compound	space group	system	method	result	measured
AuCoAs2	P-3m1	(10-10)-oriented surface, 6.7 Å thick film	PET-OMat-S (machine-learned potential)	surface formation energy 0.53 J m⁻²	-
orthorhombic tridymite (SiO2)	C2221	(110) surface, 8.8 Å film	DFT-PBEsol	E_vac − E_CBM 4.65 eV	SiO2 (amorphous): electron affinity 0.9 eV (300 K, approximate)
CrCTe	Pmn21	(100)-oriented surface, 8.5 Å thick film	DFT-PBE	vacuum work function 4.46 eV	-
TiVO4	I-4m2	-	DFT-PBE	unit-cell parameter a 3.767 Å; c-axis lattice parameter 9.566 Å; density 3.984 g/cm3; mean nearest-neighbour distance 1.927 Å; minimum nearest-neighbour distance 1.919 Å	-